First-principles data

compound, space group, system, method, computed bandgap [eV], measured
half-Heusler TiPtGe, -, -1.5% isotropic strain within the (110) plane, N12-SX, 1.66, -
MgAl2Se4, R-3m, -, rev-vdW-DF2, 1.05, -
La3TaO7, Cmcm, on the lattice of Y3TaO7, r2SCAN, 4.20, "unstrained La3TaO7 (orthorhombic weberite, Cmcm): band gap 4.6 eV"
B4Al2PSb5, P3m1, -, HSE06, 0.00, -
GaAl2B2N5, Imm2, under an applied pressure of 4 GPa, revTPSS, 2.64, -
LuAl3O6, R3, -, r2SCAN+D3(BJ)-ATM, 5.94, -
LuSc2InN, P4/mmm, -, LDA, 0.00, -
TaBSe, R-3m, -, rVV10, 0.00, -